compound  symmetry  functional  shortest Li–Cl distance [angstrom]  shortest Ag–Cl distance [angstrom]
AgLi₂Cl₃  Fdd2  r2SCAN  2.35  2.58